Simulation summary

1. Ta2CSeS [P2/m]: OFR2 (remark: doubtful: it includes the strain energy of another functional's geometry) mixing energy relative to Ta2CS2 and Ta2CSe2 in the R-3m structure 0.077 meV per atom